DFT results

Within r²SCAN, InAsS4 [I-4, no. 82] is found to have an ordinary index of refraction no (E ⊥ c) of 2.325 and an index of refraction for c-polarized light of 2.392.
Within r²SCAN, Bi6ZnO8(SO4)2 [C2, no. 5] is found to have a n for E ∥ (θ = 86° from z, φ = 0° from x) of 1.981, a n (E ∥ b) of 2.090 and a n for E ∥ (θ = 4° from z, φ = 180° from x) of 2.157.
BaCa3Si10O6N12 [P1, no. 1] was studied in r²SCAN, where its n for E ∥ (θ = 19° from z, φ = −28° from x) equals 1.892, its n for E ∥ (θ = 74° from z, φ = 119° from x) equals 1.910 and its n for E ∥ (θ = 80° from z, φ = −148° from x) equals 1.938.
MgCdSe2 (magnesium cadmium selenide) [Cm, no. 8] was studied in r2SCAN and r2SCAN+rVV10, where its n for E ∥ (θ = 61° from z, φ = 0° from x) equals 2.267, its n for E ∥ (θ = 29° from z, φ = 180° from x) equals 2.272 and its n (E ∥ b) equals 2.282.